formula	case	functional	remark	harmonic vibrational wavenumber ν̃ [cm⁻¹]
amorphous SiO2 with 4.1 OH per nm²	band of the bend of OH bonded to Si (mixed with the motion of the slab's own bonds; the 3rd highest in wavenumber of 3 such; one mode per cell) at the reacting site after the step O-H* + O-MoCl4* → (O)2MoCl3* + HCl (earlier: MoCl5 binds at O-H and loses Cl as HCl), 1.5 nm² cell	PBEsol	such values missed their lab check in r2SCAN+rVV10; one small patch, and a learned potential made the glass; another conformer than in r2SCAN+rVV10; the product may have lower forms	870